Computed values

Compound & System & Method & Remark & Sb 3d core-level binding energy shift relative to substitutional Sb on the Ge site in charge state +1 [eV] \\
\hline
diamond-cubic Ge & oxygen-antimony pair (O_i–Sb_Ge), at the measured lattice, charge +1, atom: Sb with 4 Ge at 2.58 to 2.63 Å and 1 O at 2.89 Å, part of the defect & HSE06 ΔSCF on r2SCAN geometries & such values missed their lab check, which had only other elements; one k-point can split like atoms by about 0.3 eV & -0.14 \\